| formula | space group | system | functional | calculated band gap E_g [eV] |
|---|---|---|---|---|
| Ca2Cu3AlSn4 intermetallic | #115 | on the lattice of Ca2Cu3AlGe4 | PBEsol | 0.0 |
| PdNiCu3 intermetallic | #15 | - | HSE06 | 0.0 |